DFT results

DFT-LDA predicts that Cd2SeTe [P3m1] has a formation energy per atom of -0.43 eV atom⁻¹.
LAK gives ZrSiGeC [R3m] (remark: doubtful: it includes the strain energy of another functional's geometry) a formation energy per atom of -0.05 eV atom⁻¹.